| Crystal | Symmetry | System | Functional | Remark | Result |
|---|---|---|---|---|---|
| Si(001) with an overlayer of SiO₂ (model 4) | - | Si atom (bonded to 5 O at 1.66 to 1.81 Å; 1.8 Å from the defect's centre; 3.9 Å into the amorphous SiO2 from the interface) at an O dangling bond (backed by one Si) (charge -1; 3.1 Å into the amorphous SiO2 from the interface) in a stack | HSE06 ΔSCF | atoms' shifts narrowly missed their lab check; one small model of the interface; the frozen core made Si's shifts 12% too large in test molecules; includes this model's interface dipole | core-level Si 2p binding-energy shift (relative to the mean line inside the Si without the defect) 3.06 eV |
| diamond cubic Si | Fd-3m | Al on Si's site next to In on Si's site, charge 0, atom: Si with 3 Si at 2.34 to 2.37 Å and 1 Al at 2.39 Å, 2.4 Å from the defect | PBEsol ΔSCF on r2SCAN geometries | such values missed their lab check; one k-point can split like atoms by about 0.3 eV; the frozen core may make Si's shifts 10 to 20% too large | core-level Si 2p binding-energy shift (relative to the perfect crystal) -0.38 eV |
| SiO₂ on 4H-SiC(0001) and (000-1) (model 3) | - | Si atom (bonded to 4 C at 1.80 to 1.92 Å; 1.8 Å from the defect's centre; 1.3 Å into the 4H-SiC from the interface at the C face (000-1) of 4H-SiC) at a C dangling bond (backed by three Si) (charge -1; 0.7 Å into the 4H-SiC from the interface at the C face (000-1) of 4H-SiC) in a stack | HSE06 ΔSCF | atoms' shifts narrowly missed their lab check; one small model of the interface; the frozen core made Si's shifts 12% too large in test molecules | core-level Si 2p binding-energy shift (relative to the mean line inside the 4H-SiC without the defect) -0.80 eV |